Computed values

crystal  space group  case  theory  remark  result
monoclinic Sr3CuPtO6  #15  substitutional antimony impurity at the platinum site, 1 of 4 replaced  HISS  not the ground state  calculated gap between the highest occupied and lowest unoccupied levels 0.113 eV; net spin magnetisation per cell 3 μB; highest spin magnetic moment among all atomic sites 0.745 μB
tetragonal Hg4S2SeTe  #121  substitutional bismuth impurity at the tellurium site, 1 of 4 replaced  hybrid DFT (HSE06)  doubtful: the moment doesn't fit the electron count, so bands are partly filled on this k-mesh  calculated gap between the highest occupied and lowest unoccupied levels 0.000 eV; net spin magnetisation per cell 0.750 μB; highest spin magnetic moment among all atomic sites 0.226 μB
monoclinic Hf3ZrS5Te3  #6  neutral sulfur vacancy (site 2 of 5), 24-atom simulation cell  rVV10  doubtful: the moment doesn't fit the electron count, so bands are partly filled on this k-mesh  calculated gap between the highest occupied and lowest unoccupied levels 0.000 eV
monoclinic Pb5Sn3SSe7  #6  neutral antisite lead on the selenium sublattice (site 1 of 7), 32-atom simulation cell  hybrid DFT (HSE06)  -  calculated gap between the highest occupied and lowest unoccupied levels 0.000 eV
indium(III) arsenide (InAs)  -  -  r2SCAN+D3(BJ)  -  calculated gap between the highest occupied and lowest unoccupied levels 0.164 eV
cubic calcium metasilicate perovskite  #221  substitutional yttrium impurity at the calcium site, with 25% yttrium  DD-RSH-CAM  -  calculated gap between the highest occupied and lowest unoccupied levels 0.000 eV
Hf3Se2  -  neutral hafnium vacancy (8-fold site) in a sheet, 20-atom simulation cell  N12  -  calculated gap between the highest occupied and lowest unoccupied levels 0.000 eV
rhombohedral gallium(II) sulfide (GaS)  #166  substitutional cobalt impurity at the sulfur site, 1 of 14 replaced  rVV10  -  calculated gap between the highest occupied and lowest unoccupied levels 0.000 eV